Calculated properties

We ran PBEsol with spin–orbit coupling + Landauer transport on Ag at the Σ7 (321)[-111] symmetric tilt grain boundary in fcc Ir (substituting for Ir, 1.21 solute atoms per nm²) (remark: the same calculation in r2SCAN missed its lab check on pure metals' clean boundaries; may not be converged) and found that its additional specific resistance due to the solute is 0 fΩ m², its areal resistance is 0.743 fΩ m², its mean electron reflection probability is 58.7 % and its G/A (Landauer) is 0.7898 ×10¹⁵ S/m². We ran PBEsol + Landauer transport on Mg substituting for Al at the Σ3 (111)[1-10] symmetric tilt grain boundary in CsCl-type NiAl (1.76 solute atoms/nm²) (remark: the same calculation in r2SCAN missed its lab check on pure metals' clean boundaries; may not be converged) and found that its additional specific resistance due to the solute is 0.1 fΩ m², its areal resistance is 0.779 fΩ m², its mean electron reflection probability is 45.8 % and its G/A (Landauer) is 0.5879 ×10¹⁵ S/m².